DFT results

ScHf2NiCu2Al3 (space group Amm2) / r²SCAN / lattice parameter along the a axis: 3.983 Å / cell length b: 11.16 Å / length of lattice vector c: 6.463 Å
LiMnZrS4 (lithium manganese zirconium sulfide) (space group Imma) / r²SCAN / lattice parameter along the a axis: 7.417 Å / cell length b: 7.523 Å / length of lattice vector c: 10.10 Å / volumetric mass density: 3.317 g/cc / mean distance to the closest neighbouring atom: 2.423 Å / mean bond length at the Li site for 4-fold coordination: 2.402 Å
Ag2SiSeTe2 (space group Cmc2_1) / HSE06 / lattice parameter along the a axis: 13.21 Å / cell length b: 7.555 Å / length of lattice vector c: 6.881 Å / volumetric mass density: 5.590 g/cc / mean distance to the closest neighbouring atom: 2.515 Å / shortest interatomic distance: 2.354 Å
Ge7Si (space group P21/m), Al substituting for Si, 1 in 4 / r²SCAN / lattice parameter along the a axis: 9.519 Å / cell length b: 3.988 Å / length of lattice vector c: 9.536 Å / average distance from the impurity site to the 4 nearest atoms: 2.455 Å / per-atom volume change ΔV/V0: 0.804 %
Ba-Mg-Al compound BaMg6Al2 (space group P4/mmm), Au at the Mg position (Au_{Mg}) (14-fold site), 2.08% Au / r²SCAN / lattice parameter along the a axis: 4.813 Å / length of lattice vector c: 9.698 Å / average distance from the impurity site to the 14 nearest atoms: 3.194 Å / per-atom volume change ΔV/V0: -0.979 %
beta-Ga2O3 (space group C2/m), Ta at the Ga position (Ta_{Ga}) (4-fold site), 1 in 16 / r²SCAN / lattice parameter along the a axis: 12.14 Å / cell length b: 3.045 Å / length of lattice vector c: 5.980 Å / average distance from the impurity site to the 4 nearest atoms: 1.954 Å / per-atom volume change ΔV/V0: 1.786 %
Sc-Pt-Ga compound Sc5Pt4Ga (space group P4/mmm) / r²SCAN / lattice parameter along the a axis: 3.292 Å / length of lattice vector c: 16.55 Å
Ti3Ge (space group Pm-3n), Ga substituting for Ge, 1 in 8 / r²SCAN / lattice parameter along the a axis: 5.036 Å / average distance from the impurity site to the 12 nearest atoms: 2.831 Å / per-atom volume change ΔV/V0: 0.192 %
Cs2TlMnCl6, (110) film, about 8 Å thick (on the ordered crystal's own axes) / PBEsol / lattice parameter along the a axis: 7.467 Å / cell length b: 10.56 Å / mean distance to the closest neighbouring atom: 2.637 Å / thickness between the outermost atoms: 6.397 Å
SrBi2S4 (strontium bismuth sulfide) (space group Cmcm), Cl at the S position (Cl_{S}) (next to 4 Bi), 1 in 16 / r²SCAN (remark: doubtful: the cell's symmetry or starting geometry may have kept it from a lower structure) / lattice parameter along the a axis: 4.144 Å / cell length b: 13.22 Å / length of lattice vector c: 13.69 Å / average distance from the impurity site to the 4 nearest atoms: 3.013 Å / per-atom volume change ΔV/V0: 1.599 %
B2 VRu, Al at the vanadium position (Al_{V}), 1 in 16 / r²SCAN / lattice parameter along the a axis: 2.986 Å / average distance from the impurity site to the 8 nearest atoms: 2.596 Å / per-atom volume change ΔV/V0: -0.052 %
Sc3BPb (space group R-3m), Mg substituting for Pb, 1 in 7 / r²SCAN / lattice parameter along the a axis: 6.630 Å / length of lattice vector c: 8.126 Å / average distance from the impurity site to the 12 nearest atoms: 3.320 Å / per-atom volume change ΔV/V0: 0.756 %
Ba6Os2N6O (space group R-3) / r²SCAN / lattice parameter along the a axis: 8.086 Å / length of lattice vector c: 17.31 Å
Mg2Hg5Te7 (magnesium mercury telluride) (space group Cm), In at the Hg position (In_{Hg}) (site 1 of 5), 1 in 15 / r²SCAN / lattice parameter along the a axis: 8.094 Å / cell length b: 4.673 Å / length of lattice vector c: 26.32 Å / average distance from the impurity site to the 4 nearest atoms: 2.842 Å / per-atom volume change ΔV/V0: 0.995 %
GaAl3Sb4 (gallium aluminum antimonide) (space group Pm), In at the Ga position (In_{Ga}), 1 in 4 / r²SCAN / lattice parameter along the a axis: 7.196 Å / cell length b: 4.365 Å / length of lattice vector c: 7.556 Å / average distance from the impurity site to the 4 nearest atoms: 2.809 Å / per-atom volume change ΔV/V0: 1.202 %
Mg2Si2PAs3 (space group C2), Na at the Mg position (Na_{Mg}), 1 in 8 / r²SCAN / lattice parameter along the a axis: 11.95 Å / cell length b: 5.943 Å / length of lattice vector c: 5.888 Å / average distance from the impurity site to the 4 nearest atoms: 2.758 Å / per-atom volume change ΔV/V0: 0.873 %
Mn3FeS6 (manganese iron sulfide) (space group R-3), Ti at the Mn position (Ti_{Mn}) (site 1 of 2), 1 in 9 / r²SCAN / lattice parameter along the a axis: 6.064 Å / length of lattice vector c: 16.75 Å / average distance from the impurity site to the 6 nearest atoms: 2.433 Å / per-atom volume change ΔV/V0: 0.327 %
Fr2CrSe2 (francium chromium selenide) (space group Ibam), In at the Cr position (In_{Cr}), 1 in 6 / PBEsol / lattice parameter along the a axis: 7.496 Å / cell length b: 14.62 Å / length of lattice vector c: 6.755 Å / average distance from the impurity site to the 4 nearest atoms: 2.601 Å / per-atom volume change ΔV/V0: 1.794 %
BiSb3Te3 (space group C2/m), Cl at the Te position (Cl_{Te}) (next to 3 Bi and 3 Sb), 1 in 18 / r²SCAN+D3(BJ) / lattice parameter along the a axis: 7.471 Å / cell length b: 4.386 Å / length of lattice vector c: 28.09 Å / average distance from the impurity site to the 6 nearest atoms: 3.237 Å / per-atom volume change ΔV/V0: -0.227 %
LiInW2O8 (lithium indium tungsten oxide) (space group C2/c), P at the O position (P_{O}) (site 4 of 4), 1 in 32 / HSE06 / lattice parameter along the a axis: 9.715 Å / cell length b: 11.79 Å / length of lattice vector c: 4.996 Å / average distance from the impurity site to the 3 nearest atoms: 2.409 Å / per-atom volume change ΔV/V0: 2.655 %
galena (PbS), Mo at the Pb position (Mo_{Pb}), 1 in 16 / r²SCAN / lattice parameter along the a axis: 5.932 Å / average distance from the impurity site to the 6 nearest atoms: 2.621 Å / per-atom volume change ΔV/V0: -2.068 %
MgSiO3 post-perovskite (space group Cmcm), Cr at the Si position (Cr_{Si}), 16.7% Cr / HSE06 / lattice parameter along the a axis: 2.706 Å / cell length b: 9.112 Å / length of lattice vector c: 6.698 Å / average distance from the impurity site to the 6 nearest atoms: 1.889 Å / per-atom volume change ΔV/V0: 2.087 %
MgZr6N (magnesium zirconium nitride) (space group P-1), Nb at the Zr position (Nb_{Zr}) (14-fold site), 1 in 18 / r²SCAN / lattice parameter along the a axis: 5.271 Å / cell length b: 5.843 Å / length of lattice vector c: 5.906 Å / mean shortest interatomic distance from the doping site: 2.165 Å / per-atom volume change ΔV/V0: -0.929 %
In3GaS4Te2 (space group Cm), Cl at the S position (Cl_{S}) (site 4 of 4), 1 in 12 / r²SCAN / lattice parameter along the a axis: 13.74 Å / cell length b: 4.100 Å / length of lattice vector c: 11.97 Å / average distance from the impurity site to the 2 nearest atoms: 2.481 Å / per-atom volume change ΔV/V0: 2.108 %